DFT results

Calculations on a Ca-on-In substitution (Ca_In) in AlIn3As4 (space group P-43m, #215) (atomically ordered alloy) with r2SCAN+rVV10 with HSE06 band edges (remark: a further charge may be stable; this method missed its lab check) yield a highest stable charge of 0.00 e and a lowest stable charge of -1 e. With r2SCAN+rVV10 with HSE06 band edges, we obtain for a Nb-on-Ge substitution (Nb_Ge) in cristobalite-like GeSe2 (space group I-42d, #122) (remark: a further charge may be stable; this method missed its lab check) a highest stable charge of 1 e and a lowest stable charge of -2 e.